Calculated properties

- NbV<sub>2</sub>TiO<sub>8</sub> (space group Pmmm), uniaxial strain ∥ [100]: -0.8%: DFT (PBE) net moment 0.23 μB per atom
- ordered Hf<sub>0.5</sub>Zr<sub>0.5</sub>SiO<sub>4</sub> (space group I-4), uniaxial strain ∥ [001]: -1%: DFT (PBEsol) (remark: doubtful) hole mass (harmonic mean over directions) 1.429 m_e
- MgZn4O5 (space group I-4m2), +2% biaxial strain in the (110) plane: WC mean electron mass 0.19 electron masses
- ordered Zn<sub>0.5</sub>Hg<sub>0.5</sub>Se<sub>0.5</sub>Te<sub>0.5</sub> (space group R3m): SevenNet-0 (machine-learned potential) energy of formation -0.36 eV per atom
- Cu<sub>2</sub>CdCa<sub>3</sub>O<sub>6</sub> (space group P2/m): SevenNet-0 (machine-learned potential) lowest optical phonon at the zone centre (negative if imaginary) -102.3 cm⁻¹
- BaNCTeCl (space group P2<sub>1</sub>/m), (100) in-plane biaxial strain of +2.4%: HSE06@PBE theoretical smallest direct gap 3.744 eV
- RuHfSn<sub>2</sub>O<sub>6</sub> (space group P4/mmm), cell parameters taken from Sn<sub>2</sub>HfZrO<sub>6</sub>: WC density of states within about 0.2 eV of the Fermi level 0.383 states/eV per atom, spin polarisation near the Fermi level -26.03 %, largest spin moment on one atom 1.110 μB
- InGa3Se4 (space group P3m1): PET-OMat-S+D3(BJ) (machine-learned potential) lowest optical phonon at the zone centre (negative if imaginary) 19.16 cm⁻¹
- Na<sub>2</sub>ReCl<sub>6</sub> (space group R-3): optB86b-vdW (remark: not the ground state) theoretical band gap 0.86 eV
- Mo2SeTe3, sheet, -0.5% uniaxial strain in its plane, at right angles to a shortest lattice vector: DFT (PBEsol) transverse strain in the plane 0.106 %
- Ni<sub>2</sub>CuO<sub>4</sub> (space group Fd-3m): MACE-MPA-0 (machine-learned potential) shear modulus (Hill average) 42.55 GPa, Young's modulus (Hill average) 115.8 GPa, elastic constant C11 166.6 GPa, elastic constant C12 125.2 GPa, elastic constant C44 68.70 GPa, Poisson's ratio (Hill average) 0.361
- GaBaGeH (space group P3m1), (11-20) in-plane biaxial strain of +3%: DFT (PBE) volume 22.7 Å³ per atom
- AlBAs<sub>2</sub> (space group Cm): DFT (PBE) density 4.185 g/cm³, mean distance to the nearest neighbour 2.175 Å, lattice constant a 13.83 Å, lattice constant b 3.600 Å, lattice constant c 6.488 Å, β of the conventional cell 112.8 °
- BiBa<sub>6</sub>Na<sub>2</sub>SbO<sub>12</sub> (space group R-3): DFT (PBE) energy of formation -2.16 eV per atom
- Ga<sub>2</sub>In<sub>4</sub>P<sub>3</sub>As<sub>3</sub> (space group Cm), uniaxial strain ∥ [001]: +1%: DFT (PBEsol) volume 24.9 Å³ per atom
- SnNb<sub>3</sub>Zr<sub>3</sub>Sb (space group R3): PET-OMat-S (machine-learned potential) lowest optical phonon at the zone centre (negative if imaginary) 68.48 cm⁻¹